Calculated properties

Task: estimate the r2SCAN result for In2SnO5 (space group Cmcm).
Answer: mean atomic volume 14 Å³ per atom

Task: estimate the PET-OMat-S (machine-learned potential) result for PdO2F (space group C2221).
Answer: Hill shear modulus 21.89 GPa, E_Hill 55.64 GPa, polycrystalline Poisson's ratio ν (Hill average) 0.271, longitudinal wave velocity of the polycrystalline aggregate 3.623 km/s, shear sound speed (polycrystalline) 2.031 km/s and Debye temperature (elastic) 291.4 K

Task: estimate the HSE12 result for GeTiO4 (space group Cc).
Answer: calculated E_gap 6.9 eV

Task: estimate the r2SCAN+D3(BJ)-ATM result for Sr2AlAsO6 (space group Fm-3m) (+2% uniaxial strain along [111], other dimensions held) (remark: without LO-TO splitting).
Answer: highest optical phonon frequency at Γ 782 cm^-1